r²SCAN, quasi-harmonic to first order gives SrPt3Al2 (P6/mmm) a r²SCAN orientation-averaged coefficient of linear thermal expansion at 300 K of 10.1 ×10⁻⁶ K⁻¹, an average linear thermal expansion coefficient from 300 to 1000 K calculated with r2SCAN of 10.6 ×10⁻⁶ K⁻¹, a thermodynamic Gruneisen parameter γth at T = 300 K from the r2SCAN meta-GGA of 1.94, a thermal pressure coefficient αK_T at 300 K calculated with r²SCAN of 4.13 MPa/K, an αa (300 K, r2SCAN) of 11.7 ×10⁻⁶ K⁻¹ and a r2SCAN lattice thermal expansion coefficient (1/b)(db/dT) at 300 K of 11.7 ×10⁻⁶ K⁻¹.

r²SCAN, quasi-harmonic to first order predicts that half-Heusler ZrPtSn has a r²SCAN orientation-averaged coefficient of linear thermal expansion at 300 K of 7.0 ×10⁻⁶ K⁻¹, an average linear thermal expansion coefficient from 300 to 1000 K calculated with r2SCAN of 7.3 ×10⁻⁶ K⁻¹, a thermodynamic Gruneisen parameter γth at T = 300 K from the r2SCAN meta-GGA of 1.67 and a thermal pressure coefficient αK_T at 300 K calculated with r²SCAN of 3.05 MPa/K.

r²SCAN, quasi-harmonic to first order gives LiAuF6 (R-3, rhombohedral) a r²SCAN orientation-averaged coefficient of linear thermal expansion at 300 K of 47.0 ×10⁻⁶ K⁻¹, a thermodynamic Gruneisen parameter γth at T = 300 K from the r2SCAN meta-GGA of 1.07 and a thermal pressure coefficient αK_T at 300 K calculated with r²SCAN of 2.92 MPa/K.

r²SCAN+rVV10, quasi-harmonic to first order predicts that ThMnSbN (P4/nmm, tetragonal) has a r²SCAN orientation-averaged coefficient of linear thermal expansion at 300 K of 9.3 ×10⁻⁶ K⁻¹, an average linear thermal expansion coefficient from 300 to 1000 K calculated with r2SCAN of 9.8 ×10⁻⁶ K⁻¹ and a thermodynamic Gruneisen parameter γth at T = 300 K from the r2SCAN meta-GGA of 1.14.